Computed values

| Crystal | Case | Method | Remark | Base-10 logarithm of the reverse rate coefficient in s⁻¹ at 250 °C | log10 of the reaction probability at 250 °C |
|---|---|---|---|---|---|
| bare W(110) surface | reaction Si(nPr)(OMe)3 → Si(nPr)(OMe)2* + OMe* (Si(nPr)(OMe)3 = trimethoxy(propyl)silane), A = 1.13 nm², P = 10 Pa | transition-state theory on optB88-vdW//r2SCAN+rVV10 | r2SCAN+rVV10 missed its lab check on sticking probabilities | 5.3 | 0.0 |
| TiN(111), with a full layer of O in the places of the next N, and H on one O in three | reaction O-H* + Si(nPr)(OMe)3 → O-Si(nPr)(OMe)2* + MeOH (Si(nPr)(OMe)3 = trimethoxy(propyl)silane), 0.93 nm² cell, gas at 10 Pa | transition-state theory on r2SCAN+rVV10 | this method missed its lab check on sticking probabilities | 0.1 | -6.9 |